SnSi₅ in I4̄m2, -1.5% uniaxial deformation along [001] / r²SCAN / average transverse strain 0.428 %
2H-SnS2 in P-3m1, +1.6% uniaxial strain along [11-20] / r2SCAN+D3(BJ) / average transverse strain -0.431 %